Simulation summary

[r²SCAN] intermetallic Mg₄In₃ (P6₃/m): Fermi-level DOS projected onto In 5s orbitals (per eV per In atom) = 0.14, Fermi-level DOS projected onto In 5p orbitals (per eV per In atom) = 0.47
[r²SCAN] yttrium titanium phosphide YTiP₂ (R3̄m): Fermi-level DOS projected onto Y 4d orbitals (per eV per Y atom) = 0.29, Fermi-level DOS projected onto Ti 3d orbitals (per eV per Ti atom) = 1.32, Fermi-level DOS projected onto P 3p orbitals (per eV per P atom) = 0.12
[r²SCAN] intermetallic Y₅NiCu₄ (P4/mmm): Fermi-level DOS projected onto Y 4d orbitals (per eV per Y atom) = 0.73, Fermi-level DOS projected onto Ni 3d orbitals (per eV per Ni atom) = 0.55, Fermi-level DOS projected onto Cu 3d orbitals (per eV per Cu atom) = 0.10
[r²SCAN] intermetallic Ta₃NbAu (P1̄): Fermi-level DOS projected onto Ta 5d orbitals (per eV per Ta atom) = 0.90, Fermi-level DOS projected onto Nb 4d orbitals (per eV per Nb atom) = 0.92, Fermi-level DOS projected onto Au 5d orbitals (per eV per Au atom) = 0.21
[r²SCAN] vanadium ruthenium germanide V₃Ru₄Ge (R3̄m): Fermi-level DOS projected onto V 3d orbitals (per eV per V atom) = 1.33, Fermi-level DOS projected onto Ru 4d orbitals (per eV per Ru atom) = 0.44, Fermi-level DOS projected onto Ge 4s orbitals (per eV per Ge atom) = 0.015, Fermi-level DOS projected onto Ge 4p orbitals (per eV per Ge atom) = 0.030
[r²SCAN] calcium rhodium nitride Ca₃RhN₃ (Cmcm): Fermi-level DOS projected onto Ca 3d orbitals (per eV per Ca atom) = 0.22, Fermi-level DOS projected onto Rh 4d orbitals (per eV per Rh atom) = 0.79, Fermi-level DOS projected onto N 2p orbitals (per eV per N atom) = 0.37
[r²SCAN+rVV10] Tl3Cr2NpSe6 (C2/m): Fermi-level DOS projected onto Tl 6s orbitals (per eV per Tl atom) = 0.014, Fermi-level DOS projected onto Tl 6p orbitals (per eV per Tl atom) = 0.12, Fermi-level DOS projected onto Cr 3d orbitals (per eV per Cr atom) = 0.24, Fermi-level DOS projected onto Np 6d orbitals (per eV per Np atom) = 0.023, Fermi-level DOS projected onto Np 5f orbitals (per eV per Np atom) = 0.71, Fermi-level DOS projected onto Se 4p orbitals (per eV per Se atom) = 0.072
[r²SCAN] intermetallic Sc₁₁Ni₄Zn₉ (Cmmm): Fermi-level DOS projected onto Sc 3d orbitals (per eV per Sc atom) = 0.81, Fermi-level DOS projected onto Ni 3d orbitals (per eV per Ni atom) = 0.24, Fermi-level DOS projected onto Zn 3d orbitals (per eV per Zn atom) = 0.012
[r²SCAN] LaNi3Au2 (P6/mmm): Fermi-level DOS projected onto La 5d orbitals (per eV per La atom) = 0.32, Fermi-level DOS projected onto La 4f orbitals (per eV per La atom) = 0.033, Fermi-level DOS projected onto Ni 3d orbitals (per eV per Ni atom) = 1.03, Fermi-level DOS projected onto Au 5d orbitals (per eV per Au atom) = 0.11
[r²SCAN] intermetallic MnPtZn₂ (Fm3̄m): Fermi-level DOS projected onto Mn 3d orbitals (per eV per Mn atom) = 0.37, Fermi-level DOS projected onto Pt 5d orbitals (per eV per Pt atom) = 0.18, Fermi-level DOS projected onto Zn 3d orbitals (per eV per Zn atom) = 0.007
[r²SCAN] Sr6Au2S (Pnnm): Fermi-level DOS projected onto Sr 4d orbitals (per eV per Sr atom) = 0.51, Fermi-level DOS projected onto Au 5d orbitals (per eV per Au atom) = 0.016, Fermi-level DOS projected onto S 3p orbitals (per eV per S atom) = 0.057
[r²SCAN] intermetallic Sr₃Ag₂Ga₇ (R3̄m): Fermi-level DOS projected onto Sr 4d orbitals (per eV per Sr atom) = 0.39, Fermi-level DOS projected onto Ag 4d orbitals (per eV per Ag atom) = 0.049, Fermi-level DOS projected onto Ga 4s orbitals (per eV per Ga atom) = 0.060, Fermi-level DOS projected onto Ga 4p orbitals (per eV per Ga atom) = 0.34